DFT results

With r2SCAN+rVV10, we obtain for MnCrTe$_3$ (R$\bar{3}$) a field gradient Vzz (Mn) of 0.12 ×10²¹ V/m², a field gradient's asymmetry (Mn) of 0.00, a quadrupole coupling size (Mn) of 0.980 MHz, a highest NQR line (Mn) of 0.294 MHz, a field gradient Vzz (Cr) of 0.37 ×10²¹ V/m² and a field gradient's asymmetry (Cr) of 0.00.